## sodium triniobate (Pmmn), zirconium-on-niobium substitution (4-fold site), 1 in 12
r2SCAN results
total spin moment per cell: 1 μB
largest on-site spin moment: 0.396 μB

## TaTiC2 (R-3m), manganese-on-tantalum substitution (site 1 of 2), 8.33% Mn
r2SCAN results
D(E) averaged from about 0.4 eV below to about 0.4 eV above E_F: 0.274 states/eV per atom
spin polarisation of the electronic states near the Fermi level: 6.14 %
total spin moment per cell: 2.704 μB
largest on-site spin moment: 2.776 μB

## Pd2Rh7Ni (C2)
r2SCAN results
D(E) averaged from about 0.4 eV below to about 0.4 eV above E_F: 1.390 states/eV per atom
spin polarisation of the electronic states near the Fermi level: -3.11 %
largest on-site spin moment: 1.009 μB
Rh4Pd–Ni4Pd mixing energy (Immm endmembers as reference): 15.30 meV per atom

## Sc4MgCaO8 (R3m), bismuth-on-calcium substitution, 1 in 4
PBEsol results
substitution energy: 6.80 eV

## Zn3Fe2V (P4/mmm)
PBEsol results
calculated E_g: 0.00 eV

## YMnNi4 (F-43m), Ca substituting for Y, 1 in 4
HSE06 results
D(E) averaged from about 0.4 eV below to about 0.4 eV above E_F: 0.408 states/eV per atom
spin polarisation of the electronic states near the Fermi level: -46.19 %
total spin moment per cell: 23.79 μB
largest on-site spin moment: 4.421 μB

## Al4Cu5Ni (Cm), neutral copper vacancy defect (next to 6 Al, 4 Cu and 2 Ni), 30-atom cell, from the pure elements
PET-OMAD-S (machine-learned potential) results
defect formation energy: 0.92 eV

## SrBa (P63/mmc), neutral nitrogen interstitial, 36-atom cell, Ba-rich
mBEEF results
remark: doubtful: it includes the strain energy of another functional's geometry
defect formation energy: -1.46 eV

## InAuMg2 (P4/mmm), germanium-on-indium substitution, 1 in 8
N12 results
D(E) averaged from about 0.4 eV below to about 0.4 eV above E_F: 0.326 states/eV per atom

## Bi2Sr3Se6 (R-3m), tin-on-bismuth substitution, 1 in 6
r2SCAN+D3(BJ) results
calculated largest gap near E_F: 0.420 eV
calculated energy separation between the highest filled and lowest empty states: 0.142 eV

## Al7GaP4As4 (P1), neutral phosphorus vacancy defect (site 1 of 4), 32-atom cell
PBEsol results
calculated largest gap near E_F: 0.207 eV
calculated energy separation between the highest filled and lowest empty states: 0.000 eV

## WSTe (R3m), two-dimensional structure, 4 layers
r2SCAN+D3(BJ) results
cleaving energy: 0.49 J m-2

## AlPtRuMo5 (Pmm2), palladium-on-platinum substitution, 1 in 4
r2SCAN results
a: 4.916 Å
lattice constant b: 4.946 Å
lattice constant c: 4.963 Å
average distance from the dopant site to its 12 nearest neighbors: 2.776 Å
relative change in volume per atom: -0.103 %

## AlGa8Pd6 (R-3)
r2SCAN+SOC results
remark: doubtful: it includes the strain energy of another functional's geometry
enthalpy of formation: -0.57 eV/atom

## thallium gallium selenide (I4/mcm)
GW (G₀W₀@PBE) results
calculated E_g: 1.07 eV
measured: TlGaSe2 (monoclinic, C2/c): band gap = 1.95 eV (indirect)

## SrCaGe (P4/nmm)
r2SCAN results
enthalpy of formation: -0.68 eV/atom

## AuIrHf4 (P4/mmm)
r2SCAN+SOC results
D(E) averaged from about 0.4 eV below to about 0.4 eV above E_F: 0.528 states/eV per atom

## SnCuMgS4 (Imma), antimony-on-magnesium substitution, 1 in 4
r2SCAN+SOC results
remark: doubtful: it includes the strain energy of another functional's geometry
substitution energy: 0.98 eV

## clausthalite (lead(II) selenide), silicon-on-lead substitution, 6.25% Si
r2SCAN+rVV10 results
a: 6.135 Å
average distance from the dopant site to its 6 nearest neighbors: 2.981 Å
relative change in volume per atom: -0.636 %

## Ta5Ti3C8 (R3m), Si substituting for C (site 8 of 8), 12.5% Si
PBEsol results
D(E) averaged from about 0.4 eV below to about 0.4 eV above E_F: 0.363 states/eV per atom

## PdSr3Ba2(100) surface (Immm), 8.8 Å film
BEEF-vdW results
remark: doubtful: it includes the strain energy of another functional's geometry
specific surface energy: 0.44 J m-2

## Cu6Zn5Ge (P2/m), (001) surface, 19.1 Å film
HSE06 results
WF: 4.66 eV

## SiGe (P21/m), neutral Si vacancy (next to 2 Ge and 2 Si), 48-atom cell, Ge-rich
PBEsol results
defect formation energy: 2.26 eV

## ScIn3Ga2Al4N10 (C2)
MS0 results
remark: doubtful: it includes the strain energy of another functional's geometry
In2GaAl2N5–Sc2GaAl2N5 mixing energy (I-4m2 endmembers as reference): -5.680 meV per atom

## Ti3Zr3GeSi2 (P31m)
r2SCAN results
a: 7.068 Å
lattice constant c: 3.696 Å

## caesium calcium iodide (R-3c)
HISS results
calculated E_g: 5.28 eV

## GaAg6Au5, (001) thin film, about 12 Å thick ({110} on the underlying tetragonal axes), with In for the outermost Ag
PBEsol results
average nearest-neighbor distance: 2.820 Å
thickness between the outermost atoms: 10.66 Å
shortest interatomic distance between a substituted site and the remainder of the film: 2.890 Å

## AlAgMg2Se4(100) surface (I-42m), 5.9 Å film
HSEsol results
ionization energy: 6.41 eV

## CoCr2YC (P4/mmm)
PBEsol results
V/N: 12.5 Å³ per atom

## GaIn3Se3S (Pm)
TM results
orientationally averaged effective hole mass (harmonic average): 0.268 m0

## Ir4Sc2Mg2B(101) surface (I4/mmm), 18.7 Å film
HSE06 results
D(E) averaged from about 0.2 eV below to about 0.2 eV above E_F: 0.179 states/eV per atom

## orthorhombic perovskite lanthanum gallium oxide, aluminum-on-gallium substitution, 12.5% Al
HSE06 results
a: 5.482 Å
lattice constant b: 7.751 Å
lattice constant c: 5.494 Å
average distance from the dopant site to its 6 nearest neighbors: 1.925 Å
relative change in volume per atom: -1.056 %